| crystal | case | method | smallest Mo-Mo separation within the cluster [Å] | minimum distance to surface O atoms [Å] | net atomic charge summed over the cluster, Bader method [e] | total Hirshfeld spin moment of the cluster [Bohr magnetons] | E_adh (vs. isolated cluster at its as-adsorbed geometry, positive if bound) [eV] |
|---|---|---|---|---|---|---|---|
| 5-atom Mo cluster on bare hexagonal La2O3(0001) | lowest-energy flat-lying configuration | r²SCAN+rVV10 | 2.13 | 2.09 | 0.58 | 0.3 | 7.49 |